First-principles data

According to r2SCAN+rVV10, CY (No. 139) has a formation energy of -0.2 eV/atom.
According to r2SCAN+rVV10, Ag$_{2}$Cu$_{2}$O$_{5}$Se (No. 2) has a formation energy of -0.6 eV/atom.
At the r2SCAN level, Ge$_{10}$In$_{9}$Ti$_{10}$ (No. 4) shows a formation energy of -0.4 eV/atom.
According to r2SCAN, Cu$_{4}$O$_{5}$W (No. 79) has a formation energy of -1.2 eV/atom.
At the r2SCAN level, Ge$_{3}$Rh$_{3}$Ta (No. 1) shows a formation energy of -0.5 eV/atom.
At the r2SCAN+U+rVV10 level, AsO$_{3}$Ti (No. 25) shows a formation energy of -2.3 eV/atom.
According to vdW-DF3-opt2, BiB4N4 (R-3m) has a formation energy of -1.1 eV/atom.
According to r2SCAN+rVV10, TiMnFeGa (F-43m) has a formation energy of -0.3 eV/atom.